Simulation summary

PBEsol on HSE06 geometries predicts that the tellurium–vacancy pair in diamond cubic elemental silicon (space group Fd3̄m, cubic) (charge +1, spin 1/2, about Cs symmetry, nucleus: Si with 3 Si at 2.35 to 2.48 Å, 3.7 Å from the atom with the most spin, mean of 2 alike) (remark: the isotropic part lacks core polarization) has a ²⁹Si a_iso of -32.9 MHz and a b(²⁹Si) (A∥ = a + 2b) of -2.47 MHz. PBEsol on HSE06 geometries gives a complex of a vacancy on the silicon sublattice and an interstitial oxygen atom in beta-trisilicon tetranitride (charge -3, spin 1/2, about Cs symmetry, nucleus: Si with 4 N at 1.73 to 1.75 Å, 2.86 Å from the atom with the most spin) (remark: the isotropic part lacks core polarization) a ²⁹Si a_iso of 0.58 MHz and a b(²⁹Si) (A∥ = a + 2b) of -0.66 MHz. HSE06 gives a vacancy of Si in 3C-SiC (space group F-43m) (3C polytype, charge +1, spin 1/2, about C2v symmetry, nucleus: Si with 4 C at 1.86 to 1.90 Å, 3.72 Å from the atom with the most spin, mean of 4 alike) (remark: a lower, rearranged state exists; the state is in doubt; may be spin-contaminated; the isotropic part lacks core polarization) a ²⁹Si a_iso of -12.4 MHz and a b(²⁹Si) (A∥ = a + 2b) of -0.66 MHz.